First-principles data

r2SCAN+rVV10 run on amorphous Al3O3N, reaction Al-N + NH3 → Al-NH2 + H-N of one molecule with one Al-N bond, at one 1.92 Å bond picked as typical, with the attacked Al bonded to 2 O and 2 N, and the leaving N to 4 Al at angles of 100°, 101° and 113° to the bond, with the molecule beside it, before it reacts (remark: a learned potential made the glass; other bonds change too) finished: distance between the attacked Al and the leaving N = 1.93 Å, Al(attacked)–N(molecule) distance = 3.01 Å, distance of the transferred hydrogen atom from the molecule's nitrogen atom = 1.02 Å, distance between the leaving-group nitrogen and the transferring hydrogen = 2.84 Å